Simulation summary

According to r²SCAN, Cu3Ag3In2 [#166] (-1.5% biaxial strain in the (10-10) plane) (remark: doubtful: the k-mesh, or the interpolation on it, may be too coarse) has a density of states within about 0.2 eV of the Fermi level of 0.288 states/eV per atom.
At the LDA level, CsKCa2P2 [P4mm] shows a calculated band gap of 1.26 eV.
According to PET-OMat-S (machine-learned potential), HfCo4Ga3 [#139] has an elastic constant C44 of 94.27 GPa, a Poisson's ratio (Hill average) of 0.369, a longitudinal speed of sound in a polycrystal of 4.746 km/s, a transverse speed of sound in a polycrystal of 2.162 km/s and an elastic Debye temperature of 309.9 K.
At the r²SCAN+rVV10 level, Hf2SnSe6 [#12] (on the lattice of Ti2SnSe6) shows a calculated smallest direct gap of 0.716 eV.
According to LDA, Co5PbGe [#123] has a formation energy of 0.27 eV per atom.
At the HSE level, Ta11Mo [Immm] shows a volume of 17.9 Å³ per atom.
According to r²SCAN, Au5Zn3 [#123] (+1.5% biaxial strain in the (001) plane) has a volume of 16.3 Å³ per atom.
According to HSE, LiCd2GaSe3S [#8] (Cm order with 50% unlike pairs) has an energy relative to the Cm order with 67% unlike pairs of 26.18 meV/atom.
At the r²SCAN level, MoZr5N5 [#12] shows a density of states within about 0.4 eV of the Fermi level of 0.488 states/eV per atom.
According to GGA-PBEsol, Ba3ZnP2O [P4/mmm] has a volume of 30.2 Å³ per atom.
At the GGA-PBEsol level, Nb2Cu3 [#139] shows a formation energy of 0.16 eV per atom.
According to r²SCAN+rVV10, Nb5CoZn4 [#123] (remark: doubtful) has a net magnetic moment of 0.17 μB per atom.
According to rVV10, Ru2RhCo4Ni [#123] (remark: doubtful; without LO-TO splitting) has a highest zone-center phonon frequency of 249 cm⁻¹.
According to MACE-MPA-0 (machine-learned potential), VCrB4 [#51] has a lowest optical phonon at the zone centre (negative if imaginary) of 122.7 cm⁻¹.
At the vdW-DF-C09 level, HgB4O7 [#63] shows a hole mass (harmonic mean over directions) of 1.701 m_e.
At the PET-OMat-S (machine-learned potential) level, Cd4MgIn3 [#166] shows a volume of 25.1 Å³ per atom.
At the r²SCAN level, Hg3SnTe3S [Cm] shows a density of 8.281 g/cm³, a mean distance to the nearest neighbour of 2.793 Å, a lattice constant a of 28.89 Å, a lattice constant b of 4.239 Å, a lattice constant c of 7.454 Å and a β of the conventional cell of 93.89 °.
According to LDA, W2TiO6 [#187] has a density of states within about 0.2 eV of the Fermi level of 0.215 states/eV per atom.
According to HSE06@PBE, wolframite InTaO4 (-1% uniaxial strain along [100]) has a calculated band gap of 5.50 eV.
According to GGA-PBEsol, CsLaSn2O6 [#123] (-0.5% uniaxial strain along [001]) has a mean electron effective mass of 0.18 electron masses.
At the SG4 level, BaCuZn3 [#221] shows a density of states within about 0.2 eV of the Fermi level of 0.620 states/eV per atom, a shear modulus (Hill average) of 28.62 GPa, a Young's modulus (Hill average) of 72.81 GPa, an elastic constant C11 of 137.0 GPa, an elastic constant C12 of 11.42 GPa and an elastic constant C44 of 15.85 GPa.
According to r²SCAN, NbTe4 [#124] (+2.25% uniaxial strain along [001]) has a mean transverse strain of -0.392 %.
At the GGA-PBEsol level, In3Al2P3Sb2 [#44] (-1% uniaxial strain along [100]) shows a volume of 26.5 Å³ per atom.
According to r²SCAN, Sr2Se3 [#2] (remark: without LO-TO splitting) has a highest zone-center phonon frequency of 167 cm⁻¹.
According to HSE, YPt2B2 [#70] has a calculated band gap of 0.00 eV.
According to PET-OMat-S (machine-learned potential), Ni2Mo2Si3Ge [#99] has a lowest optical phonon at the zone centre (negative if imaginary) of 43.17 cm⁻¹.
According to r²SCAN+rVV10, MnGeO4 [#12] has a net magnetic moment of 0.50 μB per atom.
At the rev-vdW-DF2 level, W3VS7Te [#156] (spins alternating (10-10) planes) shows a volume of 18.6 Å³ per atom.
According to MACE-MPA-0 (machine-learned potential), NiAgRu6 [#10] has a shear modulus (Hill average) of 128.8 GPa, a Young's modulus (Hill average) of 327.7 GPa, a Poisson's ratio (Hill average) of 0.272, a longitudinal speed of sound in a polycrystal of 6.001 km/s, a transverse speed of sound in a polycrystal of 3.357 km/s and an elastic Debye temperature of 461.1 K.
According to PBEsol+D3, Li3Cu3P2S8 [#1] (remark: doubtful) has a mean electron effective mass of 0.84 electron masses.
At the CHGNet 0.3.0 (machine-learned potential) level, MnGaGe [#129] (+2.4% biaxial strain in the (001) plane) (remark: doubtful: it relaxed to a cell whose proportions differ from the given one's by over 8%) shows a volume of 16.0 Å³ per atom.
According to r²SCAN, Sc4RhCo2Hg [#166] (-1.2% biaxial strain in the (0001) plane) (remark: doubtful) has a volume of 17.4 Å³ per atom.